Computed values

gas-phase dissociative ionization e⁻ + Ti(NEtMe)3 → Ti(NEtMe)2⁺ (rearranged) + NEtMe + 2 e⁻ / PBE0-D3(BJ)//ωB97X-D3(BJ) (remark: not checked against measurements) / thermochemical threshold energy at 0 K: 8.61 eV
the gas-phase dissociative electron attachment e⁻ + SiCpCl3 → SiCpCl2 + Cl⁻ / r2SCAN-D4//ωB97X-D3(BJ) (remark: not checked against measurements) / thermochemical threshold energy at 0 K: 1.06 eV
appearance of F⁺ from gaseous CF3CH2OH under electron impact (co-products: CF2CH2OH + 2 e⁻), parent molecule: 2,2,2-trifluoroethanol / PBE0-D3(BJ)//ωB97X-D3(BJ) / thermochemical threshold energy at 0 K: 22.69 eV
gas-phase dissociative electron attachment e⁻ + BMe2(O2CH) → BMe(O2CH)⁻ + CH3 / PBE0-D3(BJ)//ωB97X-D3(BJ) (remark: not checked against measurements) / thermochemical threshold energy at 0 K: 2.85 eV
the gas-phase ion-pair formation e⁻ + InCl(PH3) → In(PH3)⁺ + Cl⁻ + e⁻ / r2SCAN-D4//ωB97X-D3(BJ) (remark: not checked against measurements) / thermochemical threshold energy at 0 K: 6.22 eV
dissociative (e,2e) ionization of gas-phase Fe(C6H6) to Fe⁺ and neutral C6H6 / PBE0-D3(BJ)//ωB97X-D3(BJ) (remark: not checked against measurements; a ground state's spin is unsure) / thermochemical threshold energy at 0 K: 8.13 eV
the gas-phase dissociative electron attachment e⁻ + CF2CFCF2 → CF2CFCF + F⁻, parent molecule: pentafluoroallyl radical / PBE0-D3(BJ)//ωB97X-D3(BJ) (remark: not checked against measurements) / thermochemical threshold energy at 0 K: 1.36 eV
loss of a neutral Ge atom on electron ionization of gaseous Ge(SH) to leave SH⁺ and 2 free electrons / r2SCAN-D4//ωB97X-D3(BJ) (remark: not checked against measurements; an atom's spin-orbit lowering may be too small) / thermochemical threshold energy at 0 K: 13.81 eV
appearance of H⁺ from gaseous GeH(OH)2 under electron impact (co-products: Ge(OH)2 + 2 e⁻) / r2SCAN-D4//ωB97X-D3(BJ) (remark: not checked against measurements) / thermochemical threshold energy at 0 K: 14.81 eV
the gas-phase ion-pair formation e⁻ + ReS2 → ReS⁺ + S⁻ + e⁻ / r2SCAN-D4//ωB97X-D3(BJ) (remark: not checked against measurements) / thermochemical threshold energy at 0 K: 11.21 eV
appearance of F⁺ from gaseous TiF2 under electron impact (co-products: TiF + 2 e⁻) / ωB97M-V//ωB97X-D3(BJ) (remark: not checked against measurements) / thermochemical threshold energy at 0 K: 23.82 eV
the gas-phase dissociative ionization e⁻ + CF3CHO → CF2CHO⁺ + F + 2 e⁻, parent molecule: trifluoroacetaldehyde / B2GP-PLYP-D3(BJ)//ωB97X-D3(BJ) (remark: this method's mean absolute error is over its lab check's limit) / thermochemical threshold energy at 0 K: 13.95 eV
the gas-phase dissociative ionization e⁻ + LaCl → La⁺ + Cl + 2 e⁻ / ωB97M-V//ωB97X-D3(BJ) (remark: not checked against measurements; a ground state's spin is unsure; spin-contaminated; an atom's spin-orbit lowering may be too small) / thermochemical threshold energy at 0 K: 10.61 eV
gas-phase dissociative ionization e⁻ + SiHMe → SiMe⁺ + H + 2 e⁻ / ωB97M-V//ωB97X-D3(BJ) (remark: not checked against measurements) / thermochemical threshold energy at 0 K: 10.05 eV
gas-phase dissociative electron attachment e⁻ + Al(iBu)Cl2 → AlCl2⁻ + iBu / B2GP-PLYP-D3(BJ)//ωB97X-D3(BJ) (remark: not checked against measurements) / thermochemical threshold energy at 0 K: 1.12 eV
gas-phase electron-impact dissociative ionization Fe(C2H4)(CO)3 + e⁻ → C2H4⁺ + Fe(CO)3 + 2e⁻ / PBE0-D3(BJ)//ωB97X-D3(BJ) (remark: not checked against measurements; a ground state's spin is unsure) / thermochemical threshold energy at 0 K: 11.39 eV